First-principles data

TaPt8 [I4/mmm], +0.8% uniaxial strain along [100] by EAM (force field) → E_strain 0.401 meV atom⁻¹, uniaxial stress (+ tensile, − compressive) 1.034 GPa
fcc Ca [Fm-3m], -1.5% uniaxial strain along [111] by MEAM (force field) → E_strain 0.796 meV atom⁻¹, uniaxial stress (+ tensile, − compressive) -0.392 GPa
Ca3SiO [Imma, #74], -3.6% uniaxial strain along [010] by GGA-PBEsol → E_strain 10.78 meV atom⁻¹, uniaxial stress (+ tensile, − compressive) -4.935 GPa
sodium lithium silver carbide Na2LiAg3C6 [R32, #155], +2.25% uniaxial strain along [11-20] by PBEsol+D3 → E_strain 0.331 meV atom⁻¹, uniaxial stress (+ tensile, − compressive) 0.288 GPa
Ta-V-Ti-Ga compound TaVTi4Ga2 [I4/mmm, #139], +2% biaxial strain in the (001) plane, other dimensions held by SevenNet-l3i5 (machine-learned potential) (remark: doubtful: it relaxed to a cell whose proportions differ from the given one's by over 8%) → E_strain 9.910 meV atom⁻¹, avg. in-plane stress (+ = tension) 4.715 GPa
Hg2Zn3S2Te3 [R3m, #160], -0.5% biaxial strain in the (10-10) plane by r²SCAN → E_strain 0.322 meV atom⁻¹, avg. in-plane stress (+ = tension) -0.403 GPa
zinc-blende InN, +0.8% biaxial strain in the (001) plane by vdW-DF2 → E_strain 0.748 meV atom⁻¹, avg. in-plane stress (+ = tension) 0.931 GPa
gallium aluminum nitride GaAl3N4 [Amm2, #38], +2% uniaxial strain along [100], other dimensions held by r²SCAN → E_strain 5.183 meV atom⁻¹, uniaxial stress (+ tensile, − compressive) 7.952 GPa
Rb2TlI3 [Immm], +1.5% biaxial strain in the (001) plane, other dimensions held by GGA-PBEsol → E_strain 1.779 meV atom⁻¹, avg. in-plane stress (+ = tension) 0.412 GPa
LiGaSeS [I2_12_12_1, #24], +1.5% biaxial strain in the (001) plane by optB88-vdW → E_strain 1.207 meV atom⁻¹, avg. in-plane stress (+ = tension) 0.596 GPa
RbLiZnF6 [P312], +1.5% uniaxial strain along [0001] by r²SCAN → E_strain 0.344 meV atom⁻¹, uniaxial stress (+ tensile, − compressive) 0.485 GPa
tetragonal zircon BiVO4, +1.6% biaxial strain in the (001) plane by MACE-MPA-0 (machine-learned potential) → E_strain 3.585 meV atom⁻¹, avg. in-plane stress (+ = tension) 2.303 GPa
gallium nitride GaN, -1.2% uniaxial strain along [1-100] by GGA-PBEsol → E_strain 1.504 meV atom⁻¹, uniaxial stress (+ tensile, − compressive) -3.485 GPa
lead tin telluride PbSnTe2 [R3m, #160], +2.4% uniaxial strain along [1-100] by GGA-PBEsol → E_strain 2.248 meV atom⁻¹, uniaxial stress (+ tensile, − compressive) 0.918 GPa
3C-SiC [F-43m], +1% biaxial strain in the (111) plane by GFN1-xTB (tight binding) → E_strain 3.406 meV atom⁻¹, avg. in-plane stress (+ = tension) 4.762 GPa
Mg2SnSiN4 [I-42m, #121], -3% uniaxial strain along [100] by GGA-PBEsol → E_strain 3.199 meV atom⁻¹, uniaxial stress (+ tensile, − compressive) -2.651 GPa
h-BN [P6_3/mmc, #194], +1.2% uniaxial strain along [1-100] by r2SCAN+rVV10 → E_strain 3.344 meV atom⁻¹, uniaxial stress (+ tensile, − compressive) 10.45 GPa
rock-salt SrSe [Fm-3m, #225], -2.4% biaxial strain in the (001) plane by AM05 → E_strain 12.94 meV atom⁻¹, avg. in-plane stress (+ = tension) -3.116 GPa
Rb3NaAuICl2 [Pm, #6], +1.5% shear strain between [100] and [010] by PET-OMAD-S (machine-learned potential) → E_strain 0.153 meV atom⁻¹, shear stress σ_s 0.091 GPa
Cu2GeS3 [Imm2, #44], +2.4% uniaxial strain along [001] by r2SCAN+rVV10 → E_strain 1.847 meV atom⁻¹, uniaxial stress (+ tensile, − compressive) 1.403 GPa
InSbF6 [C2/m, #12], +2.25% shear strain between [100] and [010] by SevenNet-l3i5+D3(BJ) (machine-learned potential) (remark: doubtful: the cells may differ in a second way, such as a distortion that only some of them made, so their differences needn't come from the stated change) → E_strain -1.612 meV atom⁻¹
indium aluminum phosphide InAlP2 [P-4m2, #115], -3% biaxial strain in the (100) plane by LDA → E_strain 19.68 meV atom⁻¹, avg. in-plane stress (+ = tension) -4.746 GPa
aluminum niobium oxide AlNbO4 [Pnc2, #30], +2.4% uniaxial strain along [100] by SevenNet-0 (machine-learned potential) → E_strain 4.751 meV atom⁻¹, uniaxial stress (+ tensile, − compressive) 6.122 GPa
Ag3PS4 [Pmn2_1, #31], +0.5% biaxial strain in the (001) plane by LDA → E_strain 0.363 meV atom⁻¹, avg. in-plane stress (+ = tension) 0.573 GPa
rock-salt SrO [Fm-3m], +1.2% shear strain between [001] and [110] by rigid-ion Morse (force field) → E_strain 0.217 meV atom⁻¹, shear stress σ_s 0.341 GPa
magnesium zirconium nitride MgZrN2 [R-3m, #166], -3% biaxial strain in the (0001) plane, other dimensions held by r²SCAN → E_strain 38.57 meV atom⁻¹, avg. in-plane stress (+ = tension) -18.82 GPa
SrPdAuSi2 [I-4m2], +2.4% uniaxial strain along [110], other dimensions held by MACE-MPA-0 (machine-learned potential) → E_strain 3.779 meV atom⁻¹, uniaxial stress (+ tensile, − compressive) 2.512 GPa
BSi2As [I-42d], +0.5% biaxial strain in the (100) plane by Hartree-Fock → E_strain 0.703 meV atom⁻¹, avg. in-plane stress (+ = tension) 1.333 GPa
rock-salt PbSe [Fm-3m], +5.4% shear strain between [001] and [110] by GFN1-xTB (tight binding) → E_strain 4.375 meV atom⁻¹, shear stress σ_s 1.006 GPa
Cu2ZnSnS4 [I-4], -3% uniaxial strain along [001] by GGA-PBEsol → E_strain 2.815 meV atom⁻¹, uniaxial stress (+ tensile, − compressive) -1.501 GPa
BiSeBr [P2_1/m, #11], +3.38% shear strain between [010] and [100] by rVV10 → E_strain 0.903 meV atom⁻¹, shear stress σ_s 0.260 GPa
magnesium lead tin sulfide MgPb3SnS5 [R3m, #160], -3.6% uniaxial strain along [0001] by PET-OMAD-S (machine-learned potential) → E_strain 4.710 meV atom⁻¹, uniaxial stress (+ tensile, − compressive) -1.658 GPa